DFT (PBEsol) predicts that NaAlGeSe4 (space group I-4, No. 82) has an elastic constant C13 of 16.78 GPa, an elastic constant C33 of 22.17 GPa, an elastic constant C44 of 14.48 GPa, a Poisson's ratio (Hill average) of 0.292, a longitudinal speed of sound in a polycrystal of 2.961 km/s and a transverse speed of sound in a polycrystal of 1.605 km/s.

DFT (PBEsol) predicts that Yb2O2Se (space group P-3m1, No. 164) (under 3 GPa) has an elastic constant C13 of 90.63 GPa, an elastic constant C33 of 244.9 GPa, an elastic constant C44 of 93.43 GPa, a Poisson's ratio (Hill average) of 0.271, a longitudinal speed of sound in a polycrystal of 5.039 km/s and a transverse speed of sound in a polycrystal of 2.823 km/s.

DFT (r2SCAN) gives Cs2La2TeSe3 (space group P3m1, No. 156) an elastic constant C13 of 19.06 GPa, an elastic constant C33 of 54.14 GPa, an elastic constant C44 of 17.49 GPa, a Poisson's ratio (Hill average) of 0.265, a longitudinal speed of sound in a polycrystal of 3.328 km/s and a transverse speed of sound in a polycrystal of 1.882 km/s.

hybrid DFT (HSE06) gives Pd2CoIn (space group P4/mmm, No. 123) an elastic constant C13 of 117.0 GPa, an elastic constant C33 of 191.2 GPa, an elastic constant C44 of 71.61 GPa, a largest spin moment on one atom of 2.004 μB, a Poisson's ratio (Hill average) of 0.321 and a longitudinal speed of sound in a polycrystal of 4.567 km/s.

DFT (PBEsol) predicts that RbLaSe2 (space group R-3m, No. 166) has an elastic constant C13 of 21.43 GPa, an elastic constant C33 of 52.57 GPa, an elastic constant C44 of 20.28 GPa, a Poisson's ratio (Hill average) of 0.260, a longitudinal speed of sound in a polycrystal of 3.563 km/s and a transverse speed of sound in a polycrystal of 2.031 km/s.

DFT (r2SCAN) gives Rb2Pb2PAs (space group P3m1, No. 156) an elastic constant C13 of 14.69 GPa, an elastic constant C33 of 35.22 GPa, an elastic constant C44 of 14.73 GPa, a Poisson's ratio (Hill average) of 0.252, a longitudinal speed of sound in a polycrystal of 2.804 km/s and a transverse speed of sound in a polycrystal of 1.615 km/s.

HSEsol+SOC predicts that ZrCdAl2 (space group P4/mmm) has an elastic constant C13 of 57.71 GPa, an elastic constant C33 of 202.2 GPa, an elastic constant C44 of 72.44 GPa, a Poisson's ratio (Hill average) of 0.220, a longitudinal speed of sound in a polycrystal of 5.926 km/s and a transverse speed of sound in a polycrystal of 3.552 km/s.

DFT (PBEsol) gives Mg2ZrSiO6 (space group R3, No. 146) an elastic constant C13 of 123.9 GPa, an elastic constant C33 of 325.2 GPa, an elastic constant C44 of 117.3 GPa, a Poisson's ratio (Hill average) of 0.266, a longitudinal speed of sound in a polycrystal of 8.949 km/s and a transverse speed of sound in a polycrystal of 5.055 km/s.

DFT (PBEsol) predicts that ordered ScSb0.5As0.5 (space group R-3m, No. 166) has an elastic constant C13 of 62.85 GPa, an elastic constant C33 of 122.9 GPa, an elastic constant C44 of 64.36 GPa, a Poisson's ratio (Hill average) of 0.269, a longitudinal speed of sound in a polycrystal of 5.112 km/s and a transverse speed of sound in a polycrystal of 2.873 km/s.

DFT (PBEsol) predicts that TiRu3 (space group I4/mmm, No. 139) has an elastic constant C13 of 227.2 GPa, an elastic constant C33 of 356.9 GPa, an elastic constant C44 of 144.2 GPa, a Poisson's ratio (Hill average) of 0.335, a longitudinal speed of sound in a polycrystal of 6.219 km/s and a transverse speed of sound in a polycrystal of 3.100 km/s.

r²SCAN+D3(BJ) predicts that CdTe (space group P-3m1, No. 164) has an elastic constant C13 of 9.25 GPa, an elastic constant C33 of 29.28 GPa, an elastic constant C44 of 5.33 GPa and a Poisson's ratio (Hill average) of 0.308. When CdTe (F-43m) is measured, the Poisson's ratio is 0.4.

r²SCAN+D3(BJ) predicts that AsSeBr (space group P6_3mc, No. 186) has an elastic constant C13 of 10.56 GPa, an elastic constant C33 of 32.39 GPa, an elastic constant C44 of 9.09 GPa and a Poisson's ratio (Hill average) of 0.262.

DFT (PBEsol) predicts that Sc2ZrPd (space group P4/mmm, No. 123) has an elastic constant C13 of 70.12 GPa, an elastic constant C33 of 114.5 GPa, an elastic constant C44 of 54.30 GPa, a Poisson's ratio (Hill average) of 0.298, a longitudinal speed of sound in a polycrystal of 4.998 km/s and a transverse speed of sound in a polycrystal of 2.680 km/s.

DFT (PBEsol) gives VAu (space group P4/mmm) an elastic constant C13 of 174.8 GPa, an elastic constant C33 of 272.3 GPa, an elastic constant C44 of 120.6 GPa, a Poisson's ratio (Hill average) of 0.332, a longitudinal speed of sound in a polycrystal of 4.685 km/s and a transverse speed of sound in a polycrystal of 2.350 km/s.

rVV10 predicts that Mn4Fe3Ni (space group I4/mmm, No. 139) has an elastic constant C13 of 161.2 GPa, an elastic constant C33 of 257.0 GPa, an elastic constant C44 of 141.9 GPa, a largest spin moment on one atom of 2.431 μB, a magnetocrystalline anisotropy (positive for an easy axis) of -0.004 meV/atom and a magnetocrystalline anisotropy per volume (positive for an easy axis) of -0.056 MJ/m³.

r²SCAN+D3(BJ) predicts that LaHI2 (space group R3m) has an elastic constant C13 of 6.29 GPa, an elastic constant C33 of 26.91 GPa, an elastic constant C44 of 6.29 GPa and a Poisson's ratio (Hill average) of 0.240.